Simulation summary

crystal; symmetry; system; method; remark; formation energy [eV per atom]; experiment
delta′-NbN; P63/mmc; -; PET-OMat-S (machine-learned potential); -; -0.94; NbN (phase not stated): formation enthalpy -56.2 kcal/mol (298 K)
monoclinic hafnium oxide; -; -; r2SCAN; -; -3.80; formation enthalpy -1144.7 kJ/mol (monoclinic, 298 K)
WMoO6; P4cc; -; LDA; doubtful: it includes the strain energy of another functional's geometry; -2.38; -
Sb2InGaSe4Te2; Cm, no. 8; -; LDA; -; -0.30; -
GeSi2; P3m1, no. 156; -; PBE; doubtful: it includes the strain energy of another functional's geometry; 0.02; -
HfZr3Se7S; C2, no. 5; -; PBEsol; doubtful: it includes the strain energy of another functional's geometry; -1.23; -
Janus PtSSe; P3m1; sheet, 1 layer; PBE; doubtful: it includes the strain energy of another functional's geometry; -0.38; -
Ba3SrSi4N8; Cm, no. 8; -; revPBE+D3(BJ); doubtful: it includes the strain energy of another functional's geometry; -1.30; -